## InGaZnO4 [#10], Co(Ga) center, Ga and Zn ordered in rows, charge 0, spin 2, about Cs symmetry, nucleus: O with 1 Ga at 1.88 Å, 2 Zn at 1.97 Å and 1 Co at 2.16 Å, 2.16 Å from the atom with the most spin
PBEsol on HSE06 geometries results
remark: the sign means little, as η is near 1
¹⁷O quadrupole coupling constant: -2.20 MHz

## WSi2 [I4/mmm], C11b structure, under a constant hydrostatic tension of 2 GPa, in tension along [100], other stresses relaxed, stress and strain counted from the hydrostatic state
DFT (r2SCAN) results
remark: not checked against measurements; approximate; only a few wavevectors were tested
Cauchy stress at the first lattice instability (soft-phonon type): 37.3 GPa
engineering strain at which the crystal first becomes unstable in tension: 13.4 %

## gaseous H2CN, name: methaniminyl radical
binary-encounter-Bethe (BEB) theory on Hartree-Fock orbitals with an ωB97M-V threshold results
remark: not checked against measurements
electron energy at the peak of the ionisation cross section: 82 eV

## short-circuited Pt(001)/BaTiO3(001)/Pt(001) capacitor with a tetragonal P4mm film, 21 cation planes thick, ending in TiO2, fcc Pt strained to fit the film, abrupt single-domain model
HSE06 band edges on the r²SCAN+rVV10 line-up results
remark: this method missed its lab check; carriers spilled into the film in r2SCAN+rVV10, so barriers and fields reflect a pinned band edge, not the interface
φ_Bn at the interface where P points from the electrode into the film: 0.74 eV
n-type SBH (polarization into the interface): 0.13 eV
depth of the valence-band maximum below the electrode Fermi level (P away from the interface): 2.58 eV
p-type Schottky barrier with polarisation pointing towards the interface: 3.19 eV

## Ir [#225], Ti_Ir + N_i defect complex, 108-site supercell, 4.22 Å apart, sharing 1 host neighbour, N beside 4 Ir
PBEsol on rescaled r²SCAN geometries results
remark: not checked against measurements
pair binding energy (positive when binding is favorable): 0.058 eV

## m-HfO2, Co(Hf) center, charge -1, spin 2, about C1 symmetry, nucleus: O with 3 Hf at 2.10 to 2.19 Å and 1 Co at 2.31 Å, 2.31 Å from the atom with the most spin
hybrid DFT (HSE06) results
isotropic part of the ¹⁷O hyperfine tensor: -7.67 MHz
uniaxial hyperfine constant b of the oxygen-17 nucleus (A∥ = a + 2b): -2.45 MHz
¹⁷O quadrupole coupling constant: -1.23 MHz
quadrupole asymmetry parameter: 0.31
Voronoi spin population of the atom: 0.045 electrons
integrated s spin density inside the atomic PAW sphere: 0.004 electrons

## coherent, periodic (001) multilayer of perovskite-phase SrTiO3 and LaAlO3, 2 and 2 cation planes in turn, stress-free, space group P4bm, pseudocubic axes a ≤ b
r²SCAN+rVV10 results
remark: not checked against measurements
a-axis length: 3.828 Å
lattice parameter b: 3.828 Å
length of lattice vector c: 3.869 Å
V_f.u.: 56.69 Å³
mean octahedron–anion–octahedron bond angle: 172.2 deg

## α-Al2O3, Mo(Al) center
DFT (r2SCAN) results
nearest-neighbor Mo-O distance (charge state -3): 2.17 Å
Mo dopant offset from the lattice site at q = -3: 0.06 Å

## V_O filled by one H in amorphous Ga-Zn-O, Ga:Zn = 1:2, mean over 4 sites with 1 Ga + 2 Zn around the site
hybrid DFT (HSE06) results
remark: a learned potential made the glass; not checked against measurements
insertion energy per H into the vacancy from H2 gas, empty charge state 0, filled charge state +1, E_F = CBM (negative means favourable): 0.17 eV
insertion energy per H into the vacancy from H2 gas, empty charge state +2, filled charge state +1, E_F = CBM (negative means favourable): -1.22 eV

## gas-phase reaction W(CO)5(NH3) → W(CO)4(NH3) + CO
r²SCAN-D4//PBE0-D3(BJ) results
remark: this method missed its lab check
reaction enthalpy for bond cleavage at 298 K: 191.2 kJ/mol

## C [#227], Cl(C) center, charge 0, spin 3/2, about C2v symmetry, nucleus: C with 4 C at 1.54 to 1.56 Å, 2.55 Å from the atom with the most spin, mean of 4 alike
PBEsol on HSE06 geometries results
remark: the ground state is unsure
isotropic ¹³C hyperfine coupling constant: 9.72 MHz
¹³C anisotropic hyperfine parameter b (A∥ = a + 2b): 0.45 MHz
Voronoi spin population of the atom: 0.016 electrons

## aqueous cleavage of the Si-O bond of Si(OH)2-O in the ring Si(OH)2O(Si(OH)2O)3 (a cluster model of SiO2) by HF, 3 further explicit waters, etchant at 1 mol/L, associative path
B3LYP-D4/C-PCM results
remark: this method missed its lab check
free energy difference at 25 °C between the two points that fix the ωB97M-V barrier (upper minus lower): 45.1 kJ/mol

## V_O + SH complex near the a-HfO2/a-In2O3 interface, 0.6 Å into the amorphous In2O3 from interface 1
DFT (r2SCAN) results
remark: one site in one model; one charge is only metastable; the glass itself may hold the carrier; the passivant doesn't stay bonded at the defect; includes a wider rearrangement of the stack; the same calculation in HSE06 missed its lab check
Fermi level above the amorphous In2O3 VBM at which charge states +3 and +2 have equal formation energy: 2.00 eV

## decomposition of adsorbed HF to adsorbed atomic F and H on silicon-terminated PtSi(011) (b < a < c axis convention)
r²SCAN+rVV10//rev-vdW-DF2 results
remark: the same calculation in rev-vdW-DF2 missed its lab check
forward activation barrier from the adsorbed reactant: 0.22 eV
saddle-point energy with respect to the gaseous reactant: -0.04 eV

## TiAl3 [#139], boron trapped by the titanium vacancy, B next to 5 Al and 3 Ti, host Al displaced off the lattice sites
DFT (r2SCAN) results
remark: not checked against measurements; a site further from the vacancy may bind it more
ZPE-uncorrected E_bind(B_i–vacancy) with attraction taken as positive: 0.09 eV
E_b of interstitial B to the vacancy (with ZPE, E_b > 0 for attraction): 0.12 eV

## gaseous Ni(dmap), name: (1-dimethylamino-2-propoxo)nickel
ωB97M-V//ωB97X-D3(BJ) results
remark: not checked against measurements
vertical ionization potential: 6.60 eV
adiabatic ionization potential: 6.43 eV
vertical electron affinity: 0.07 eV

## adsorbate-free Ru (0001) facet, N atom (bonded to 3 C, and to Ru of the surface) of intact adsorbed NEt3, coverage 0.99 per nm²
r²SCAN+rVV10 results
N–C bond length: 1.49 Å
adsorbate–surface N–Ru bond length: 2.38 Å
height above the topmost non-hydrogen atom of the adsorbate-free surface: 2.5 Å

## adsorbate-free (111) surface of CoSi2 with Si/Co/Si as its top three atomic layers, surface Co atom (bonded to 7 Si, and to 2 C of the adsorbate; 0.4 Å below the adsorbate-free surface's top heavy atom) beside intact adsorbed CpH, coverage 0.91 per nm²
r²SCAN ΔSCF on r²SCAN+rVV10 geometries results
remark: its lab check passed, but had no case like this; its calibration, in a metal, may not carry over
Fermi-referenced Co 2p3/2 XPS binding energy calibrated to a single measured peak: 778.44 eV

## the 180° domain wall on (11-20) in wurtzite InN, the armchair inversion boundary, at +4% biaxial strain across the polar axis
r²SCAN+rVV10 results
remark: not checked against measurements; one structure has almost no gap; small changes of the gap are unreliable
theoretical band gap (of a single domain, on the supercell's k-mesh): 0.1 eV
theoretical band gap (with the walls, on the supercell's k-mesh): 0.0 eV
E_VBM − E_VBM(single domain): 0.06 eV
conduction band minimum relative to that of a single domain: -0.03 eV

## asymmetric 52.2° grain boundary (3 -4 0)/(2 -11 10) (Σ75) in bcc Ta
LAK + Landauer transport results
remark: the same calculation in r2SCAN missed its lab check; may depend on the cell's size; may not be converged
RA product: 0.874 fΩ m²
⟨R⟩ for electrons impinging from the (3 -4 0) grain: 59.1 %
⟨R⟩ for electrons impinging from the (2 -11 10) grain: 58.6 %
area-normalised Landauer conductance, G/A: 0.6738 ×10¹⁵ S/m²

## 4H-SiC, Si(C)–Mg(Si) pair, 4H polytype, charge 0, C3v symmetry, local vibrational mode: the 2nd highest of 2, mostly of atoms other than the defect's Mg, 2-fold degenerate, in a phonon gap
HSE06 at r²SCAN's lattice results
remark: its lab check passed, but had no case like this
wave number within the harmonic approximation: 647 cm⁻¹

## epitaxial Zn strained to the in-plane lattice of Fe(100)
DFT (PBEsol) results
remark: the same calculation in r2SCAN+rVV10 missed its lab check on wetting; the program warned about an electronic state
first-monolayer subsurface energy relative to the surface overlayer, per atom (negative if burial is favoured): 1.15 eV

## Al(acac)(CH3) on the Al/Sc-terminated Al3Sc(111) surface, acac: acetylacetonate
rev-vdW-DF2 results
remark: some starts fell apart, so it may be short-lived
Bader net charge Q_ads: -1.38 e
adsorption-induced work function change at a coverage of one adsorbate per 1.16 nm²: -0.48 eV
wavenumber of the stiffest harmonic adsorbate mode: 3038 cm⁻¹

## amorphous In-Ga-Zn oxide (In:Ga:Zn = 1:3:6), Zn atom (bonded to 3 O at 1.83 to 2.01 Å), defect-free, quenched sample 1
LAK on r²SCAN geometries results
remark: such values missed their lab check; a learned potential made the glass
C_Q (e²qQ/h) of ⁶⁷Zn: 56.5 MHz

## gas-phase dissociative electron attachment e⁻ + Zn(iPr)2 → Zn(iPr)⁻ + iPr
CCSD(T)//ωB97X-D3(BJ) results
remark: not checked against measurements
thermodynamic threshold (T = 0 K): 1.85 eV

## gaseous Ni(iPr-dad)2, iPr-dad: 1,4-diisopropyl-1,4-diazabutadiene
PBE0-D3(BJ) results
shortest Ni-N distance from centre to ligand: 1.973 Å
longest Ni–N distance, centre to ligand: 2.00 Å
intrinsic atomic orbital charge of the central Ni atom: 1.10 e
atoms-in-molecules (AIM) charge of the central Ni: 1.05 e

## free pair of neutral cadmium and barium atoms, lowest electronic state found, classical scattering by the repulsive part of the potential, by centre-of-mass energy
scalar-relativistic MP2 results
remark: not checked against measurements; less sure, as one determinant describes the pair poorly
σ_MT(E = 100 eV): 5.69 Å²
σ_MT(E = 300 eV): 3.64 Å²
σ_MT(E = 1000 eV): 2.09 Å²
σ_MT(E = 3000 eV): 1.12 Å²

## gas-phase dissociative electron attachment e⁻ + ZrCl2(OiPr) → ZrCl(OiPr)⁻ + Cl
ωB97M-V//ωB97X-D3(BJ) results
remark: not checked against measurements
thermodynamic threshold (T = 0 K): 4.29 eV

## amorphous indium zinc oxide with an atomic In:Zn ratio of 1:3, Zn atom (bonded to 4 O; 2.56 Å from the defect) at interstitial H (charge -1; as a hydroxyl; nearest metals Zn at 2.4 Å, In at 2.5 Å, Zn at 2.6 Å, In at 2.6 Å and Zn at 2.8 Å)
DFT (r2SCAN) results
remark: such values missed their lab check; a learned potential made the glass; metals trap two of the electrons, and in HSE06 such forms are almost never as stable as charge +1; includes a lasting rearrangement of the glass
C_Q (e²qQ/h) of ⁶⁷Zn: 14.7 MHz
η (EFG): 0.49

## amorphous In-Ga-Zn oxide (In:Ga:Zn = 2:1:3), O atom (bonded to 1 In, 1 Ga and 1 Zn; 3.61 Å from the defect) at interstitial H (charge +1; as a hydroxyl; nearest metals Zn at 2.3 Å, In at 2.3 Å, Zn at 2.4 Å, Ga at 2.7 Å and Zn at 3.0 Å)
LAK on r²SCAN geometries results
remark: such values missed their lab check; a learned potential made the glass
nuclear quadrupole coupling constant C_Q of ¹⁷O: 4.03 MHz

## amorphous 1:3:2 indium-gallium-zinc oxide, O atom (bonded to 1 In, 1 Ga and 1 Zn; 2.57 Å from the defect) at interstitial H (charge -1; as H on metal; nearest metals Zn at 1.7 Å, Zn at 1.7 Å, Ga at 2.8 Å, Ga at 3.0 Å and Ga at 3.4 Å)
DFT (r2SCAN) results
remark: not checked against measurements; a learned potential made the glass; usually not the lowest form at this charge; without the cell's charged background, about 0.2 eV higher per unit of positive charge; with the core hole its sign may differ
O 1s binding energy shift in the initial-state approximation, relative to the O mean in the pristine film: -0.48 eV
initial-state contribution to the O 1s binding energy shift, referenced to the same atom with no defect present: -0.32 eV

## zinc-blende CdS [F-43m], interstitial W, with the pure elements as reservoirs
rev-vdW-DF2 with HSE06 band edges results
remark: a lower state may be missing; not checked against measurements
midgap formation energy: 4.10 eV
most stable charge state with the Fermi level at midgap: 2 e